Computed values

Formula	Space group	Case	Method	Strain normal to the (001) plane [%]
Pd8Rh	I4/mmm	+0.75% biaxial strain in the (001) plane	DFT (r2SCAN)	-1.089
HfNi3P4PdTi2	Pm	+2% biaxial strain in the (001) plane	DFT (r2SCAN)	-1.457
Hf3O8Zr	I-42m	-1% biaxial strain in the (001) plane	DFT (r2SCAN)	0.476
Zr3Te2	I4/mmm	-1.5% biaxial strain in the (001) plane	r2SCAN+D3(BJ)	1.086
Sc2OS2	P4/nmm	+2.4% biaxial strain in the (001) plane	DFT (r2SCAN)	-1.452
Al2Ti	I4_1/amd	-1.5% biaxial strain in the (001) plane	DFT (r2SCAN)	0.840
tetragonal scheelite BiVO4	I41/a	+0.8% biaxial strain in the (001) plane	hybrid DFT (HSE06)	-0.857
Al6CaSc	P4/mmm	-3% biaxial strain in the (001) plane	DFT (r2SCAN)	1.226
Al2CuNi	P4/mmm	+1% biaxial strain in the (001) plane	DFT (r2SCAN)	-1.202
HfSi4TiZr4	P4/m	+2% biaxial strain in the (001) plane	DFT (r2SCAN)	-1.858
BLa2Pd4Pt2	I4/mmm	-2% biaxial strain in the (001) plane	DFT (r2SCAN)	2.248
Cr2Ta3	I4/mmm	+1.2% biaxial strain in the (001) plane	DFT (r2SCAN)	-1.091
AgGaTe2	I-42d	+0.5% biaxial strain in the (001) plane	hybrid DFT (HSE06)	-0.647
Nb5CrMn4	P4/mmm	-4.5% biaxial strain in the (001) plane	DFT (PBEsol)	3.463
AlCo2GaTa8	P422	-1% biaxial strain in the (001) plane	DFT (r2SCAN)	0.604
Au4Mg3Mn	I4/mmm	+0.75% biaxial strain in the (001) plane	DFT (PBEsol)	-0.959
VNi3Se4	P-42m	+1% biaxial strain in the (001) plane	DFT (r2SCAN)	-0.625
FeMn4Ni4Pt	P4mm	+1.6% biaxial strain in the (001) plane	DFT (PBEsol)	-2.466
Sm4SbSe3	I4/mmm	-3% biaxial strain in the (001) plane	DFT (PBEsol)	0.213
Al8Fe4La	I4/mmm	-1.5% biaxial strain in the (001) plane	DFT (PBEsol)	0.604
FeGaO4	I4_1md	+0.8% biaxial strain in the (001) plane	DFT (r2SCAN)	-0.474
Ni4Pd3Pt	I4/mmm	-3% biaxial strain in the (001) plane	DFT (PBEsol)	3.981
stannite CdCu2GeSe4	I-42m	+1% biaxial strain in the (001) plane	DFT (r2SCAN)	-1.332
AlGaS4Zn	I-4	-2.4% biaxial strain in the (001) plane	DFT (r2SCAN)	2.288
CrMo8	I4/mmm	-2% biaxial strain in the (001) plane	DFT (r2SCAN)	1.313
Ta3Ru	P4/mmm	+1.5% biaxial strain in the (001) plane	DFT (r2SCAN)	-1.357
CdCu2GeTe4	I-4	-3% biaxial strain in the (001) plane	DFT (r2SCAN)	3.521
FeIr4In3	P4/mmm	+1.2% biaxial strain in the (001) plane	DFT (PBEsol)	-1.714
InPt2SbTi2	I-42d	-1.2% biaxial strain in the (001) plane	hybrid DFT (HSE06)	1.333
chalcopyrite As2CdSn	-	-1.5% biaxial strain in the (001) plane	DFT (r2SCAN)	1.780
CrCu2GeSe4	I-42m	-3% biaxial strain in the (001) plane	DFT (PBEsol)	4.955
Fe2Ru9Cu	P4/mmm	+0.75% biaxial strain in the (001) plane	DFT (PBEsol)	-0.738